Simulation summary

Formula & Space group & Method & Absolute local spin moment on Hf including SOC [μB] & Absolute local spin moment on Zr including SOC [μB] & Absolute local spin moment on Co including SOC [μB] & net spin moment μS from a spin-orbit calculation [μB per formula unit] \\
\hline
intermetallic HfZr3Co4 & Pmmm & r2SCAN meta-GGA & 0.20 & 0.22 & 1.49 & 3.94 \\